Simulation summary

1. defect chalcopyrite HgAl₂S₄: GGA-PBEsol CBM effective mass 0.25 m_e